Computed values

With r2SCAN+rVV10, we obtain for rhombohedral magnesium dibromide (R-3m) a net spin moment of 0.00 μB/atom.
Calculations on orthorhombic BeLuF5 (Pnma) with DFT (r2SCAN) yield a total (electronic + ionic) dielectric constant of 6.4.
With hybrid DFT (HSE06), we obtain for Ca2BCF3 (P4/mbm) a calculated minimum direct band gap of 0.79 eV.
Calculations on rhombohedral AlIr2La (R-3m) with DFT (r2SCAN) yield an E_f of -0.91 eV atom⁻¹.
Calculations on rhombohedral In2CdNa (R-3m) with r2SCAN+rVV10, from the optical spectrum yield a plasma frequency of the conduction electrons of 6.66 eV.
Calculations on orthorhombic AgRbSe (Pnma) with r2SCAN+rVV10 (remark: without LO-TO splitting) yield a top zone-centre optical mode of 257 cm⁻¹.
Calculations on orthorhombic CuNaSb2S4 (Pmn21) with r2SCAN+rVV10 yield a net spin moment of 0.00 μB/atom.
Calculations on cubic PbBa3Cl8 (Pm-3m) with hybrid DFT (HSE06) yield a calculated band-gap energy of 5.17 eV.
With DFT (r2SCAN), we obtain for monoclinic Fe3Se2S4 (P21/c) a mean atomic volume of 14.5 Å3/atom.
Calculations on monoclinic Pt2H (Cm) (without spin polarization) with r2SCAN+rVV10 yield a density of 18.16 g/cc, a crystal binding energy relative to isolated atoms of 4.80 eV atom⁻¹ and an electronic DOS g(E_F) of 0.633 per eV per atom.
With r2SCAN+rVV10, we obtain for orthorhombic PtK2Te (Cmcm) a mean atomic volume of 29.7 Å3/atom.
With DFT (r2SCAN), we obtain for monoclinic AlSrSiN3 (Cc) (remark: without LO-TO splitting) a top zone-centre optical mode of 954 cm⁻¹.
With DFT (r2SCAN), we obtain for Hg2AuTaF6 (P-31m) a plasma energy (minimum over polarisation directions) of 0.08 eV, an α_sol (flat surface) of 39 %, a Q_LSP (−ε′/ε″) at 633 nm of 7.05, a R at 633 nm of 66 % and a visible light transmittance of a film 10 nm thick of 92 %.
Calculations on orthorhombic Ga8P6Se2S (C2221) with the Wannier-Mott model (on r2SCAN's masses and permittivity) yield a Wannier-Mott exciton radius of 37.3 Å and an E_b (Wannier-Mott) of 0.023 eV.
Calculations on cubic AuNi4Sc (F-43m) with DFT (r2SCAN) yield an E_f of -0.38 eV atom⁻¹.
With DFT (r2SCAN), we obtain for orthorhombic bismuthyl iodide (Pnma) an electronic part of the relative permittivity (ε_el) of 7.04.